Simulation summary

ordered In0.5Ga0.25Al0.25Te (100) (space group C2), 10.5 Å film | WC (remark: doubtful: the cells may differ in a second way, such as a distortion that only some of them made, so their differences needn't come from the stated change) | valence band maximum below the vacuum level: 5.00 eV
TiSn3S2Se6 (space group Cm), two-dimensional (2D) nanosheet, 1 layer | r²SCAN+rVV10+SOC | valence band maximum below the vacuum level: 6.22 eV
CuBiO3, slab cut parallel to the (001) plane, about 13 Å thick (on the ordered crystal's own axes) | DFT (r2SCAN) | valence band maximum below the vacuum level: 5.60 eV
YZnAsO (11-20) (space group R-3m), 3.9 Å film | r²SCAN+D3(BJ)-ATM | valence band maximum below the vacuum level: 4.85 eV
CsIBr2 (space group R-3m), (10-10) surface, 7.4 Å film | hybrid DFT (HSE06) | valence band maximum below the vacuum level: 6.64 eV
Sn2PtS5Se (space group Cm), two-dimensional (2D) nanosheet, 2 layers | rVV10 (remark: doubtful) | valence band maximum below the vacuum level: 6.09 eV
WVO4 (010) (space group Pbcn), 5.5 Å film | DFT (r2SCAN) (remark: not the ground state) | valence band maximum below the vacuum level: 5.21 eV
YGaI4 (space group C2/m), two-dimensional (2D) nanosheet, 1 layer | r²SCAN+rVV10 | valence band maximum below the vacuum level: 5.54 eV
SrAuAs (space group P63/mmc), (11-20) surface, 8.9 Å film | hybrid DFT (HSE06) | valence band maximum below the vacuum level: 3.97 eV
CsCl2 (110) (space group I4/mmm), 10.0 Å film | DFT (r2SCAN) | valence band maximum below the vacuum level: 6.13 eV
ordered Ge0.75Si0.25 (110) (space group I-42d), 7.9 Å film, hydrogen-capped | DFT (PBEsol) | valence band maximum below the vacuum level: 4.46 eV
TaRuO4 (space group I41md), (110) surface, 9.6 Å film | DFT (r2SCAN) | valence band maximum below the vacuum level: 6.33 eV